DFT results

According to transition-state theory on r2SCAN+rVV10, the reaction SiH3Cl(g) → SiH2Cl* + H* (dissociative adsorption) at neighbouring atoms of two dimers in one row (bare Ge and bare Ge) on clean Si(001)-(2×1) surface (2.36 nm² cell) (remark: this method missed its lab check on barriers; a state with two lone dangling bonds may have a lower, spin-polarized form) has a log₁₀ of the rate of crossing the barrier from the gas, per free site, in s⁻¹, at p = 1 Torr and T = 400 °C of 0.8, a log₁₀ of the rate of crossing the barrier from the gas, per free site, in s⁻¹, at p = 1 Torr and T = 600 °C of 1.1, a log₁₀ of the rate of crossing the barrier from the gas, per free site, in s⁻¹, at p = 1 Torr and T = 800 °C of 1.3, a log₁₀ of the rate of crossing the barrier from the gas, per free site, in s⁻¹, at p = 1 Torr and T = 1000 °C of 1.4, a log10 of the rate coefficient in s⁻¹ for crossing the barrier out of the adsorbed state at 400 °C of 8.5 and a log10 of the rate coefficient in s⁻¹ for crossing the barrier out of the adsorbed state at 600 °C of 9.2.

At the RPBE-D3//r2SCAN+rVV10 level, SiH2Cl2 adsorbed on AlN(0001) with NH2 on 3/4 of the top Al atoms and NH3 on the remaining 1/4 (coverage 1.00 per nm², intact) (remark: not checked against measurements; the slab has an unscreened polarization field) shows an E_ad (negative values indicate attraction to the surface) of -0.35 eV.

According to ωB97M-V//r2SCAN+rVV10, Ge(100)-(2×1) with one OH and one H on each dimer (OH all on the same side of the row) and adsorbed HCl (coverage 0.78 per nm², reacted: split into Cl (on Ge) and OH2 (with OH from the surface, unbound), 1 Cl-H bond opened) (remark: not checked against measurements; other products may be lower) has a reactive adsorption energy from the gas (negative if exothermic) of -1.26 eV.

At the LAK on r2SCAN geometries level, an O atom (bonded to 4 Zn; 2.91 Å from the defect) at interstitial H (charge -1; as a hydroxyl; nearest metals Ga at 2.3 Å, Zn at 2.5 Å, Zn at 2.5 Å, Zn at 2.5 Å and Ga at 2.6 Å) in amorphous In-Ga-Zn oxide (In:Ga:Zn = 4:2:3) (remark: such values missed their lab check; a learned potential made the glass; it may ionize in a larger cell; metals trap two of the electrons, and in HSE06 such forms are almost never as stable as charge +1) shows a ¹⁷O quadrupolar coupling constant C_Q of -2.22 MHz.

According to ωB97M-V/SMD//B3LYP-D4 with no outer waters, the aqueous conversion of [Ti(C2H5O2)(OH)3] (distorted trigonal bipyramidal, singlet, ligand bound by 1 alcohol O and 1 alcohol OH, protonated at coordinated alcohol O) to [Ti(C2H5O2)(OH)3(H2O)] (octahedral, singlet, ligand bound by 1 alcohol O and 1 alcohol OH, protonated at coordinated alcohol O) (balanced by liquid water; ligand, in any protonation state: ethylene glycol) (remark: not checked against measurements) has a standard Gibbs energy change (ΔG°, 25 °C) of 16.0 kJ/mol.

At the r2SCAN+rVV10 level, Pca2₁ Hf0.5Zr0.5O2 with 6.25% Ge on the cation sites (stress-free, one quasi-random Hf15Zr15Ge2O64 cell, uniform polarization reversal with the polar and spacer layers swapping roles) (remark: another path to the same state is lower) shows a saddle-point volume per cation site of 35.29 Å^3 and a calculated bandgap (at the transition state) of 4.7 eV.

According to ωB97M-V//ωB97X-D3(BJ), the gas-phase dissociation SiHFCl2 → SiHCl2 + F (remark: not checked against measurements) has a bond dissociation energy at 0 K of 6.66 eV.

At the r2SCAN level, a Ga atom (neighbours O at 1.87, 1.90, 1.93 and 1.97 Å; H at 1.69 Å; nearest metal Ga at 2.91 Å; 1.69 Å from the defect) at an O vacancy holding one H (charge +1; as H on metal; the missing O was bonded to 1 In and 2 Ga; nearest metals Ga at 2.0 Å, In at 2.0 Å, Ga at 2.4 Å, Ga at 3.5 Å and Zn at 3.5 Å) in amorphous In-Ga-Zn-O (In:Ga:Zn = 2:3:1) (remark: not checked against measurements; a learned potential made the glass; without the cell's charged background, about 0.2 eV higher per unit of positive charge; with the core hole its sign may differ) shows a Ga 1s binding energy shift without final-state effects, relative to the Ga average in the defect-free film of -0.07 eV and an initial-state contribution to the Ga 1s binding energy shift, referenced to the same atom with no defect present of 0.41 eV.

At the PBEsol on r2SCAN+rVV10 geometries level, a vacancy of O at the 180° domain wall on (010) in polar orthorhombic (Pca21) HfO2 (with the tetragonal pattern kept and the polar layers in register, charge +2, defect at (0.25, 0.25, 0.25) of the non-polar parent's cell, 4-fold O site, one defect per 53 Å² of wall, wall moving with oxygen staying in its cation tetrahedron) (remark: not checked against measurements) shows a DW migration barrier, defect-free, same wall area of 0.234 eV.

According to HISS, a substitutional nitrogen impurity (N_O) in amorphous In-Ga-Zn-O of composition In:Ga:Zn = 1:1:4 (at an O site originally bonded to Zn at 1.99 Å, Zn at 2.03 Å, Zn at 2.04 Å, Zn at 2.09 Å, Fermi level at the conduction band minimum, against ½N2 and ½O2) (remark: a learned potential made the glass; not checked against measurements, and a related check on crystals missed; a single hole may be bound too weakly; one site in one model) has a formation energy in charge state 0 of 4.78 eV.

According to r2SCAN-D4/SMD//B3LYP-D4, hydrolysis of the Si–O bond in the SiO2 cluster model SiF3-OSi(OH)F2 by H2O in aqueous solution (3 further explicit waters, in pure water, associative path) (remark: this method missed its lab check) has a free energy of activation ΔG_act (25 °C, max. rise from reactants or any prior minimum) of 25.7 kJ/mol and a log10 of the Eyring rate constant per bond (s⁻¹) in pure water at 25 °C of 8.3.

At the r2SCAN level, a Zn atom (bonded to 5 O at 1.97 to 2.16 Å) in amorphous InGaZnO4 with a low mass density of 5.24 g cm⁻³ (defect-free, quenched sample 2) (remark: such values missed their lab check; a learned potential made the glass; the sign means little, as η is near 1) shows a ⁶⁷Zn C_Q of 18.7 MHz and an EFG tensor asymmetry of 0.90.